Calculations on Co4Ir3Ni [No. 12] with DFT (r2SCAN) yield a DOS at E_F with SOC of 0.95 per eV per atom and a SOC-corrected cohesive energy of 5.23 eV/atom.
Calculations on AlAu6Sr2Zn [No. 12] with DFT (r2SCAN) yield a DOS at E_F with SOC of 0.38 per eV per atom.
With r²SCAN+rVV10, we obtain for SbSeSn2 [No. 123] a DOS at E_F with SOC of 0.39 per eV per atom.
With DFT (r2SCAN), we obtain for Au3Eu2In4 [No. 189] a DOS at E_F with SOC of 0.74 per eV per atom.
With DFT (r2SCAN), we obtain for AgHf2Rh2 [No. 127] a DOS at E_F with SOC of 0.66 per eV per atom.
With DFT (r2SCAN), we obtain for CrNbPt2 [No. 123] a DOS at E_F with SOC of 0.82 per eV per atom and a SOC-corrected cohesive energy of 5.54 eV/atom.
With DFT (r2SCAN), we obtain for HfZr5Ti2 [Immm] a DOS at E_F with SOC of 1.07 per eV per atom and a SOC-corrected cohesive energy of 5.34 eV/atom.
Calculations on IrNi5Se12 [No. 12] with r²SCAN+rVV10 yield a DOS at E_F with SOC of 0.25 per eV per atom.
Calculations on As3Ni4SbY2 [No. 115] with DFT (r2SCAN) yield a DOS at E_F with SOC of 0.49 per eV per atom.
Calculations on Y2Ir5Zn5 [Pmmm] with DFT (r2SCAN) yield a DOS at E_F with SOC of 0.59 per eV per atom and a SOC-corrected cohesive energy of 4.46 eV/atom.
With DFT (r2SCAN), we obtain for In12Mg7Sn [No. 148] a DOS at E_F with SOC of 0.42 per eV per atom.
With r²SCAN+rVV10, we obtain for CuHgI6U [No. 5] a DOS at E_F with SOC of 0.25 per eV per atom.